Calculated properties

Compound	Space group	Case	Method	Remark	Result
CH$_3$F/Mo(321)	-	-	r2SCAN+rVV10//rev-vdW-DF2	the same calculation in rev-vdW-DF2 missed its lab check on binding energies	harmonic free energy of adsorption at 10 Pa (200 °C) 0.42 eV; harmonic free energy of adsorption at 10 Pa (300 °C) 0.62 eV; harmonic free energy of adsorption at 10 Pa (400 °C) 0.82 eV
amorphous SiO2 with 4.1 OH per nm²	-	reaction O-H* + Hf(MeCp)2Me2 → O-Hf(MeCp)Me2* + MeCpH (Hf(MeCp)2Me2 = dimethylbis(methylcyclopentadienyl)hafnium), 1.45 nm² cell	rev-vdW-DF2//r2SCAN+rVV10	not checked against measurements; one patch of a glass that a learned potential made; the slab has a lower form	reaction energy (from the separated reactants to the adsorbed products) -0.95 eV; reaction energy (from the separated reactants to the separated products) -0.23 eV; desorption energy of the gaseous product 0.72 eV
Si$_2$Ti	Cmcm, no. 63	F bound to the Ti vacancy	PBEsol on rescaled r2SCAN geometries	not checked against measurements	log10 of the vacancies per host atom needed to trap half of the F (100 °C) -27.6; log10 of the vacancies per host atom needed to trap half of the F (400 °C) -15.6; log10 of the vacancies per host atom needed to trap half of the F (800 °C) -10.0
the gas-phase reaction [CoI2]2 → 2 CoI2	-	-	PBE0-D3(BJ)	not checked against measurements; a ground state's spin is unsure; spin-orbit coupling is treated only roughly	dissociation enthalpy at 298 K 138.4 kJ/mol; reaction entropy at 298 K and 1 bar 150 J/(mol K)
gas-phase reaction NCCHO → HCO + CN	-	-	a collision-limit estimate on CCSD(T)//PBE0-D3(BJ) with Lindemann falloff	not checked against measurements; a large T1 diagnostic	log10 of an upper bound on the rate constant in s⁻¹ (300 °C, in 100 Pa of N2) -24.4
formation of CuH(acac) and AlH$_2$(acac) from Cu(acac)2 and AlH$_3$ by gas-phase ligand exchange	-	acac: acetylacetonate	ωB97X-D3(BJ)	-	transition-state entropy at 298 K and 1 bar (relative to the separated reactants, doublet path, step 2 of 2) -152.9 J/(mol K); zero-point contribution to the transition-state enthalpy (relative to the separated reactants, doublet path, step 2 of 2) 11.8 kJ/mol
Heusler GaNi$_2$V	-	at the r2SCAN equilibrium geometry	PBEsol + Boltzmann transport with a constant mean free path	the same calculation in r2SCAN missed its lab check; the lattice has imaginary phonons at 295 K in one or more functionals	apparent carrier density from the size of the mean Hall coefficient at 295 K 3.47 ×10²² cm⁻³; Hall mobility at 295 K per nm of mean free path 1.64 cm²/(V s)
beta-Si3N4	P63/m	Ge on Si's site, in its lowest form at each charge	HSE06	not checked against measurements	relaxation volume (charge 0) 4.1 Å³; slope of the formation energy with tensile biaxial strain in the (001) plane (charge 0) -100 meV/%; slope of the formation energy with tensile strain under uniaxial stress along [100] (charge 0, minimum over orientations) -33 meV/%; slope of the formation energy with tensile strain under uniaxial stress along [100] (charge 0, maximum over orientations) -23 meV/%
wz-Al$_{0.83}$Sc$_{0.17}$N containing compensating V$_{cation}$ (4.17% of cation sites) and V_N (4.17% of N sites)	-	zero external stress, random alloy modelled by one Al$_{38}$Sc$_8$N$_{46}$ SQS	r2SCAN+rVV10	-	mean Bader charge of Al 2.49 e; mean Bader charge of Sc 1.88 e; mean Bader charge of N -2.39 e
Rh growth on Rh(111) by thermal ALD, half-cycle A: Rh(acac)(CO)$_2$, half-cycle B: CH$_3$CH(CH$_3$)OH	-	doses: 10 Pa for 2 s then 100 Pa for 10 s, with 5 s purges, acac: acetylacetonate	a mean-field microkinetic model on optB88-vdW//rev-vdW-DF2 (worse than guessing on published processes)	this model missed its lab check; the model has no sink for the precursor's carbon, so any that stays limits growth; saturation is unsure, as dense layers rebuild the surface; no growth of Rh, with solid C favoured; that may be false, as this functional puts deposition too far uphill; not yet steady	net Rh growth per cycle (100 °C) 0.014 atoms/nm²
Nb	Im-3m	Pd on Nb's site at the top of the slip by 1/2[1-11] on (110)	RPBE on r2SCAN geometries	not checked against measurements	segregation energy (on the site nearest the fault plane, negative if bound) 0.164 eV; segregation energy (on the lowest site near the fault, negative if bound) 0.056 eV
AlNi	Pm-3m, no. 221	substitutional vanadium on the nickel site	r2SCAN	not checked against measurements	formation energy relative to that of V's most stable site (extreme Ni-rich limit, where a native defect costs no energy) 1.43 eV; formation energy relative to that of V's most stable site (extreme Al-rich limit, where a native defect costs no energy) 0.00 eV; formation energy relative to that of V's most stable site (chemical potentials midway between their two extremes) 0.40 eV
freestanding (-111)-oriented monoclinic Hf$_{0.5}$Zr$_{0.5}$O$_2$ (P21/c) thin film with a thickness of 5 cation layers	-	ordering: alternating Hf/Zr planes, surface substitution: O → 2 F, substitutions per face per cell: 2, cell area: 44 Å²	r2SCAN+rVV10	not checked against measurements	change from the bulk in the spacing between cation layers 1 and 2 (counted from the face with the higher vacuum level) 0.8 %; change from the bulk in the spacing between cation layers 2 and 3 (counted from the face with the higher vacuum level) 0.5 %; change from the bulk in the spacing between cation layers 3 and 4 (counted from the face with the higher vacuum level) 0.4 %; change from the bulk in the spacing between cation layers 4 and 5 (counted from the face with the higher vacuum level) 0.2 %
amorphous In-Ga-Zn oxide (In:Ga:Zn = 2:2:1)	-	O atom (bonded to 1 In, 2 Ga and 1 Zn; 3.89 Å from the defect) at interstitial H (charge -1; as a hydroxyl; nearest metals Zn at 2.5 Å, In at 2.7 Å, In at 2.8 Å, Ga at 2.9 Å and Zn at 2.9 Å)	r2SCAN	such values missed their lab check; a learned potential made the glass; it may ionize in a larger cell; metals trap two of the electrons, and in HSE06 such forms are almost never as stable as charge +1; includes a lasting rearrangement of the glass	quadrupole coupling C_Q of ¹⁷O -1.52 MHz; field-gradient asymmetry η 0.34
the gas-phase dissociative ionization e⁻ + MoCp → Mo⁺ + Cp + 2 e⁻	-	-	r2SCAN-D4//ωB97X-D3(BJ)	not checked against measurements	thermochemical threshold energy at 0 K 9.57 eV
SiN(C(CH$_3$)(NCH$_3$))(CH$_3$) on Ir(111)	-	-	rev-vdW-DF2	-	shortest bond from adsorbate N to surface Ir 2.15 Å; shortest bond from adsorbate Si to surface Ir 2.27 Å; longest C-N bond length within the adsorbate 1.47 Å; C-C bond length within the adsorbate 1.51 Å; N-Si bond length within the adsorbate 1.76 Å
(111)-oriented TiN with O on every N site of the next growth layer and H attached to one of every three such O atoms	-	surface Ti atom (bonded to 3 O, and to O of the adsorbate; 0.6 Å above the adsorbate-free surface's top heavy atom) beside adsorbed atomic O, surface coverage 1.08 nm⁻²	r2SCAN on r2SCAN+rVV10 geometries	an idealized termination; a bond of the surface opens	Bader charge of Ti (ground state) 2.22 e; Bader charge of Ti (with the core hole, counting its charge) 1.88 e
gas-phase reaction Zr(iPr)(OMe)3 → ZrH(OMe)3 + propene	-	-	ωB97M(2)//PBE0-D3(BJ)	not checked against measurements	reaction enthalpy at 298 K 100.3 kJ/mol
gas-phase formation of GeCl$_3$SiH$_3$ and SiH$_3$Cl from GeCl$_4$ and Si$_2$H$_6$ by silylation	-	-	transition-state theory with Eckart tunneling on CCSD(T)//ωB97X-D3(BJ)	not checked against measurements; its basis overbinds saddles with such heavy atoms, so the barrier is probably too low	log10 of the rate constant in cm³ molecule⁻¹ s⁻¹ (100 °C, high-pressure limit) -47.7; log10 of the rate constant in cm³ molecule⁻¹ s⁻¹ (200 °C, high-pressure limit) -40.6; log10 of the rate constant in cm³ molecule⁻¹ s⁻¹ (300 °C, high-pressure limit) -35.9; log10 of the rate constant in cm³ molecule⁻¹ s⁻¹ (400 °C, high-pressure limit) -32.6
diamond-cubic Ge	Fd-3m	Zn on Ge's site, charge -2, no free-carrier scattering	r2SCAN + T-matrix and Boltzmann transport	this method missed its lab check on dopants that give free carriers	lattice thermal conductivity at 300 K (1e17 defects/cm³) 60.4 W/(m K); lattice thermal conductivity at 300 K (1e18 defects/cm³) 60.1 W/(m K); lattice thermal conductivity at 300 K (1e19 defects/cm³) 58.0 W/(m K); lattice thermal conductivity at 300 K (1e20 defects/cm³) 46.7 W/(m K); lattice thermal conductivity at 300 K (1e21 defects/cm³) 25.1 W/(m K)
octafluorocyclobutane adsorbed on Si(100)-(2×1), with one OH and one H on each dimer, and every OH on the same side of the row	-	non-dissociative adsorption, θ = 0.85 nm⁻²	r2SCAN+rVV10	not checked against measurements	adsorption energy (negative if bound) -0.39 eV
Al$_7$N$_8$Sc	Cm, no. 8	substitutional nickel on the aluminum site, ordered alloy, Wyckoff position 2a, coordinated by 4 N at an average distance of 1.91 Å	r2SCAN with HSE06 band edges	a charge may not be stable; this method missed its lab check	lowest stable charge -3 e
F⁻-assisted Si–O hydrolysis step in the aqueous etching of SiO$_2$ (modeled by the Si(OSiH$_3$)(OH)$_2$-OSiH$_3$ cluster)	-	3 extra explicit H2O, [etchant] = 1 M, associative pathway	ωB97M-V/SMD//B3LYP-D4	this method missed its lab check	electronic energy of the third intermediate relative to the separated reactants (adduct) -17.2 kJ/mol; electronic energy of the fourth transition state relative to the separated reactants (Si-O breaks) -13.8 kJ/mol; electronic energy of the product complex relative to the separated reactants -53.9 kJ/mol
pair of neutral Rb and Y atoms in vacuum	-	lowest-energy electronic solution found, vs. two non-interacting atoms	scalar-relativistic Hartree-Fock	not checked against measurements	interaction energy (1.3 Å apart) 72.41 eV; interaction energy (1.4 Å apart) 51.82 eV; interaction energy (1.5 Å apart) 37.53 eV; interaction energy (1.6 Å apart) 27.44 eV; interaction energy (1.8 Å apart) 15.12 eV; interaction energy (2 Å apart) 8.488 eV